First-principles data

We ran rVV10 on TaW2Se4Te2 (space group P3m1) and found that its calculated VBM–CBM gap is 0.00 eV.
When Ti2Nb2WRu3 (space group P4mm) is calculated with DFT-HSE06, the volume is 15.3 Å³ per atom.